Simulation summary

According to DFT (PBEsol), LiVF4 in I4_1/a, #88 (FM) has a formation enthalpy of -2.81 eV atom⁻¹.
According to r²SCAN+rVV10, WC-type TaN has a formation enthalpy of -1.43 eV atom⁻¹. In the lab, TaN (phase not stated) shows a formation enthalpy of -252.4 kJ/mol (298 K).
According to DFT (PBE), PbCdSSe in P4/mmm, #123 has a formation enthalpy of -0.45 eV atom⁻¹.
According to DFT (LDA), Pt3Au5 in P4mm, #99 (remark: doubtful: it includes the strain energy of another functional's geometry) has a formation enthalpy of 0.08 eV atom⁻¹.
At the MACE-MPA-0 (machine-learned potential) level, Ti7NiSi8 in Pm, #6 shows a formation enthalpy of -0.67 eV atom⁻¹.
At the PBEsol+D3(BJ) level, SiO2 in P6322 shows a formation enthalpy of -2.70 eV atom⁻¹. As measured, SiO2 (phase not stated) has a formation enthalpy of -3.147 eV/atom (298.15 K, solid).
According to DFT (PBE), In4P2AsN in R3m, #160 has a formation enthalpy of -0.02 eV atom⁻¹.
According to DFT (PBE), SnC7 in Cm (remark: doubtful: it includes the strain energy of another functional's geometry) has a formation enthalpy of 0.66 eV atom⁻¹.